Calculated properties

Calculations on the B-Y pair (B<sub>Al</sub>–Y<sub>Al</sub>) in wurtzite aluminum nitride (space group P6<sub>3</sub>mc) (charge 0, atom: B with 3 N at 1.47 to 1.55 Å, part of the defect) with r²SCAN yield a net Bader charge on B in the ground state of 2.16 e.